Calculated properties

the Rh (111)/zircon-structured ZrSiO₄ (100) interface was studied in r²SCAN+rVV10 (remark: this method failed a lab check: a work of adhesion's change between two substrates), where its work of separation equals 1.08 J/m², its work of adhesion (at most twice the metal's surface energy) equals 1.08 J/m² and its contact angle equals 127 degrees.
Fm-3m Au(111) on R-3m Ba3As2O8(0001) was studied in r²SCAN+rVV10 (remark: this method failed a lab check: work of separation), where its work of separation equals 0.485 J/m².
Fd-3m CoCr2O4(110) on F-43m InP(110) was studied in r²SCAN+rVV10, where its work of separation equals 1.30 J/m², its shortest distance across equals 2.14 Å and its interface dipole equals 0.127 eV.
Within r²SCAN+rVV10, antifluorite Be₂C (111) on cubic GaAs (111)B is found to have a work of separation of 0.778 J/m², a shortest distance across of 2.05 Å and an interface dipole of -0.820 eV.
Within r²SCAN+rVV10, hexagonal CdS (0001)A on trigonal BaMg₂Sb₂ (0001) is found to have a work of separation of 0.935 J/m², a shortest distance across of 2.63 Å and an interface dipole of 0.589 eV.
Within r²SCAN+rVV10, orthorhombic ZrPtGe (100) on cubic CaO (100) (remark: this method failed a lab check: work of separation) is found to have a work of separation of 1.60 J/m².
I4/mmm TiAl3(112) on Fm-3m CoSi2(110) was studied in r²SCAN+rVV10, where its work of separation equals 3.29 J/m², its shortest distance across equals 2.29 Å and its contact potential equals -0.775 eV.
β-W (111) on trigonal BaMg₂Sb₂ (0001) was studied in r²SCAN+rVV10 (remark: this method failed a lab check: work of separation), where its work of separation equals 2.49 J/m².
Pbcn Rh2S3(100) on C2/m Ga2O3(100) was studied in r²SCAN+rVV10, where its work of separation equals 0.545 J/m², its shortest distance across equals 2.56 Å and its interface dipole equals 0.616 eV.
the Fe (110)/ζ-Fe2N-structured Mo₂C (111) interface was studied in r²SCAN+rVV10, where its work of separation equals 4.06 J/m², its work of adhesion (at most twice the metal's surface energy) equals 4.06 J/m², its contact angle equals 64.6 degrees and its spacing equals 1.48 Å.
Within r²SCAN+rVV10, rock-salt MgO (100) on tetragonal Cs₂HgO₂ (001) is found to have a work of separation of 0.221 J/m², a shortest distance across of 2.38 Å and an interface dipole of 2.30 eV.
body-centered tetragonal In (110) on α-Pt₂Si (112), fit 2 was studied in r²SCAN+rVV10, where its work of separation equals 2.30 J/m², its shortest distance across equals 2.73 Å and its contact potential equals -1.21 eV.
I4/mmm In(101) on P6/mmm HfB2(10-11) was studied in r²SCAN+rVV10, where its work of separation equals 1.93 J/m², its shortest distance across equals 2.34 Å and its contact potential equals -0.386 eV.
Within r²SCAN+rVV10, P63/mmc Ti(0001) on I41/amd Mg2NF(001), fit 3 (remark: this method failed a lab check: work of separation) is found to have a work of separation of 1.82 J/m².
cubic AlAs (110) on cubic In₂O₃ (110) was studied in r²SCAN+rVV10, where its work of separation equals 1.51 J/m², its shortest distance across equals 1.76 Å and its interface dipole equals 1.14 eV.
Within r²SCAN+rVV10, hexagonal FeSn (0001) on hexagonal AlB₂ (0001) is found to have a work of separation of 3.21 J/m², a shortest distance across of 2.12 Å and a contact potential of -1.27 eV.